With PBEsol+SOC, we obtain for the (10$\bar{1}$1) surface of Co$_{6}$Ti$_{7}$ (R$\bar{3}$m) (4.2 Å slab) a total magnetic moment per atom of 0.23 Bohr magnetons per atom.

Calculations on In$_{2}$RbCsO$_{2}$ (P1) with HSE06 yield an atomic volume of 27.1 Å3/atom.

With r2SCAN, we obtain for the (110) surface of beta-ZrBaF$_{6}$ (9.5 Å slab) a conduction band minimum below the vacuum level of 1.85 eV.

Calculations on the point defect $\mathrm{Co_{Zn}}$ (6-fold site) in Zn$_{3}$Ti$_{3}$N (Fd$\bar{3}$m) (substituted fraction x = 1/12) with HSE12s yield a density of states N(E) averaged over approximately E$_{F}$ ± 0.4 eV of 0.539 states/eV per atom.

Calculations on In$_{3}$AlZn$_{4}$La$_{4}$ (Pm) with PBEsol yield a longitudinal sound speed in the polycrystalline material of 3.960 km/s, a polycrystalline shear wave velocity of 2.325 km/s and a θ$_{D}$ from the mean sound velocity of 266.6 K.

Calculations on an isolated sheet of TaZr$_{2}$Se$_{6}$ (R$\bar{3}$) (1L nanosheet) with r2SCAN+D3(BJ) yield a work function Φ of 5.06 eV.

With PBEsol, we obtain for the (101) surface of Sc3RhCo2 (P4/mmm) (8.9 Å film) a total magnetic moment per atom of 0.12 Bohr magnetons per atom.

Calculations on Pt4Au5 (I4/mmm) with EAM (force field) yield an atomic volume of 17.1 Å3/atom.

Calculations on the (101) surface of Au$_{4}$NiY$_{5}$ (P4/mmm) (3.4 Å slab) with r2SCAN+rVV10 yield a surface energy γ of 1.49 J m-2.

With r2SCAN+D3(BJ), we obtain for Hg$_{5}$CdO$_{6}$ (P$\bar{1}$) a crystal density of 10.79 g cm⁻³, a nearest-neighbor distance averaged over all atoms of 2.084 Å, a cell length a of 6.005 Å, a lattice parameter b of 6.069 Å, a c-axis lattice parameter of 6.463 Å and a mean bond length at the Hg site for 2-fold coordination of 2.079 Å.

With HSE06, we obtain for the (10$\bar{1}$0) surface of GaZr$_{2}$ (P6$_{3}$/mmc) (12.5 Å slab) a density of states N(E) averaged over approximately E$_{F}$ ± 0.2 eV of 0.953 states/eV per atom.

Calculations on the (111) surface of Mn$_{8}$N (Fm$\bar{3}$m) (16.5 Å slab) with PBEsol (remark: doubtful) yield a density of states N(E) averaged over approximately E$_{F}$ ± 0.2 eV of 0.873 states/eV per atom, a spin polarisation near the Fermi level of -27.88 % and a largest single-site spin moment (m$_{max}$) of 2.765 μB.

With LDA, we obtain for In substituting for Zn (8-fold site) in Ir2AuZn3 (C2/m) (1 in 12) (remark: doubtful: it includes the strain energy of another functional's geometry) a ΔE$_{sub}$ of 0.87 eV.

Calculations on the neutral point defect $\mathrm{V_{Mn}}$ in Al$_{2}$ZnCu$_{4}$Mn (P4/mmm) (periodic cell with 32 atoms) with PBEsol yield an average outward displacement of the defect's nearest neighbors of -0.042 Å and a maximum atomic displacement in the host lattice of 0.064 Å.

With LAK, we obtain for the point defect $\mathrm{As_{Ir}}$ in L12 Ir$_{3}$V (dopant: As, 16.7%) a density of states N(E) averaged over approximately E$_{F}$ ± 0.4 eV of 0.585 states/eV per atom, a spin polarisation near the Fermi level of 43.64 %, a cell spin magnetic moment of 1.951 μB and a largest single-site spin moment (m$_{max}$) of 1.059 μB.

Calculations on Ir$_{2}$Ca$_{3}$Ge$_{4}$ (C2/m) with HSE06 yield a theoretical energy band gap of 0.00 eV.